PET-MAD-S 1.6 (machine-learned potential) predicts that Cd5S2SeTe2 in No. 160 has a K_0 of 46 GPa.
PBE+D3(BJ) gives the (11-20) surface of BeZn3S3Se in P3m1 (9.4 Å film) a VBM depth below vacuum of 5.77 eV.